| Formula | Symmetry | Case | Theory | Surface energy σ [J m⁻²] |
|---|---|---|---|---|
| (010)-oriented PbS₂ surface | Pnnm, no. 58 | 10.5-Å-thick slab | MACE-MPA-0 (machine-learned potential) | 0.20 |